First-principles data

DFT-r2SCAN gives CaPd₅ (space group P6/mmm) a net magnetic moment of 0.00 μB/atom.

DFT-r2SCAN predicts that Sm2FeGe4 (space group Amm2) (remark: 4f moments left out) has a net magnetic moment of 0.00 μB/atom.